Calculated properties

compound	symmetry	method	magnetization M [μB per atom]
W3O6(BO3)2	P1	r²SCAN+U	0.00